DFT results

r2SCAN+U predicts that MgCr2Sb2(PO4)4 (space group P-1) has a m_e* at 6° from b of 0.88 mₑ, an effective electron mass at 31° to the [10−1] direction of 3.0 mₑ and an effective electron mass at 14° to the [101] direction of 11 mₑ.

r2SCAN+rVV10 predicts that Hg2BrF2 (space group P-1) has an effective electron mass at 12° to the [1−1−1] direction of 0.73 mₑ, an effective electron mass at 6° to the [1−11] direction of 0.91 mₑ and an electron effective mass at 32° from the normal to the bc plane of 1.2 mₑ.